Simulation summary

We ran rev-vdW-DF2 on Sn2ZrF8 (C2/m) and found that its mean distance from Sn to its nearest neighbour is 2.167 Å.